Computed values

6-cation-layer unsupported (101) slab of anatase TiO₂ (space group I41/amd), dopants in the second cation layer: 1 Ce for Ti in a bare 2×1 cell of 39 Å² / PBEsol on r2SCAN+rVV10 geometries (remark: not checked against measurements) / solution energy (taking up fluorite CeO2 and giving off rutile TiO2): 1.824 eV per Ce / change in vacuum-level offset upon doping (face nearer the dopants minus far face): 0.00 eV